According to PBEsol, HfFeIrAl in F-43m (at the lattice parameters of HfFeIrIn) (remark: doubtful) has a min. optical phonon freq. at Γ (imag. as negative) of 153.0 cm⁻¹.